sodium manganese chromium oxide Na<sub>2</sub>MnCr<sub>2</sub>O<sub>6</sub> (C2/m)
functional: r2SCAN+U
formation energy: -2.2 eV per atom

thallium indium gallium selenide TlIn<sub>2</sub>GaSe<sub>4</sub> (I222)
functional: r2SCAN+rVV10
formation energy: -0.6 eV per atom

Gd2SeCl4 (C2/c)
functional: r2SCAN
formation energy: -2.5 eV per atom

Ba3InGa (Cmcm)
functional: r2SCAN+rVV10
formation energy: -0.4 eV per atom

Ba<sub>3</sub>Zn<sub>2</sub>(BO<sub>3</sub>)<sub>3</sub>F (Pnma)
functional: r2SCAN
formation energy: -2.8 eV per atom

magnesium iridium boride Mg<sub>6</sub>Ir<sub>11</sub>B<sub>6</sub> (Pmmm)
functional: r2SCAN
formation energy: -0.5 eV per atom

C<sub>12</sub>H<sub>16</sub>N<sub>6</sub>O<sub>10</sub> (P-1)
functional: r2SCAN+rVV10
formation energy: -0.5 eV per atom

Cs3Cd2GeBr9 (P-3m1)
functional: r2SCAN+rVV10
formation energy: -1.4 eV per atom

Mn-Fe compound MnFe<sub>3</sub> (Fm-3m)
functional: r2SCAN
formation energy: 0.1 eV per atom

Ca-Mg-Ru compound Ca<sub>2</sub>MgRu<sub>2</sub> (Immm)
functional: r2SCAN
formation energy: 0.0 eV per atom

cesium copper osmium bromide CsCuOsBr<sub>6</sub> (P312)
functional: r2SCAN+rVV10
formation energy: -0.6 eV per atom

Tl2SbSe3 (C2/m)
functional: r2SCAN+rVV10
formation energy: -0.4 eV per atom

double half-Heusler Ti<sub>2</sub>FeNiSb<sub>2</sub>
functional: r2SCAN
formation energy: -0.6 eV per atom

Mn-Cu-Zn compound MnCu<sub>3</sub>Zn<sub>6</sub> (P2<sub>1</sub>/m)
functional: r2SCAN
formation energy: -0.1 eV per atom

C<sub>14</sub>H<sub>17</sub>NO<sub>3</sub> (Cc)
functional: r2SCAN+rVV10
formation energy: -0.2 eV per atom

strontium tin selenide SrSn<sub>5</sub>Se<sub>6</sub> (C2/m)
functional: r2SCAN+rVV10
formation energy: -0.7 eV per atom

C<sub>9</sub>H<sub>11</sub>Cl<sub>2</sub>NO<sub>2</sub> (C2/m)
functional: r2SCAN+rVV10
formation energy: -0.3 eV per atom

rubidium americium sulfide RbAmS<sub>4</sub> (P4/nbm)
functional: r2SCAN+rVV10
formation energy: -1.3 eV per atom

Ca-Ac-Mg compound CaAcMg<sub>2</sub> (Fm-3m)
functional: r2SCAN
formation energy: -0.1 eV per atom

Ni-Cu-Zn compound Ni<sub>5</sub>Cu<sub>2</sub>Zn<sub>2</sub> (P-1)
functional: r2SCAN
formation energy: 0.0 eV per atom

Ca3Pd2P4 (C2/m)
functional: r2SCAN
formation energy: -1.1 eV per atom

CsPb(HF<sub>2</sub>)<sub>3</sub> (R-3)
functional: r2SCAN
formation energy: -2.2 eV per atom

Li2InVF6 (P1)
functional: r2SCAN+U
formation energy: -2.9 eV per atom

Ti-Nb-Cr compound TiNbCr (Imma)
functional: r2SCAN
formation energy: 0.2 eV per atom

cubic Ca2Sn (Fm-3m)
functional: r2SCAN
formation energy: -0.8 eV per atom

Mg-Pd-Sn compound Mg<sub>3</sub>Pd<sub>2</sub>Sn<sub>3</sub> (Cmcm)
functional: r2SCAN
formation energy: -0.4 eV per atom

Ir-Cu-Al compound IrCuAl<sub>2</sub> (Cmme)
functional: r2SCAN
formation energy: -0.7 eV per atom

magnesium tin silicide Mg<sub>14</sub>SnSi (P-6m2)
functional: r2SCAN
formation energy: 0.0 eV per atom

strontium zinc gallium germanide Sr<sub>2</sub>Zn<sub>3</sub>GaGe<sub>4</sub> (P-4m2)
functional: r2SCAN
formation energy: -0.4 eV per atom

thallium chromium tin telluride TlCrSnTe<sub>4</sub> (Pm)
functional: r2SCAN+rVV10
formation energy: -0.3 eV per atom

HoO(NO3) (Pcca)
functional: r2SCAN+rVV10
formation energy: -1.9 eV per atom

yttrium indium oxide Y<sub>3</sub>In<sub>5</sub>O<sub>12</sub> (Ia-3d)
functional: r2SCAN
formation energy: -2.5 eV per atom